Simulation summary

| crystal | system | functional | remark | IR band intensity per simulation cell (electric field along the surface normal) [km/mol] |
|---|---|---|---|---|
| Cl-covered Si(001)-2×1 | band of the Ge-Si stretch of Si bonded to three Cl and Ge (mixed with the symmetric Si-Cl stretch of Cl bonded to Si; skeletal bend at Si bonded to three Cl and Ge; one mode per cell) at the reacting site after the step SiCl2(g) + Cl* → SiCl3* (at a surface Ge atom next to Si), 2.4 nm² cell | DFT (PBEsol) | not checked against measurements; the product may have lower forms | 0.4 |
| hydroxylated α-cristobalite SiO2(101) (single silanols, 4.9 OH/nm²) | band of the torsion of OH bonded to Hf (one mode per cell) at the reacting site before the step Hf-O-H* + InMe3 → Hf-O-InMe2* + CH4 (earlier: HfCl4 binds at O-H and loses Cl as HCl, then H2O replaces the grafted group's Cl with OH, releasing HCl (three times)), 1.6 nm² surface cell | rev-vdW-DF2 | not checked against measurements; less sure, as it couples to atoms that were held | 18 |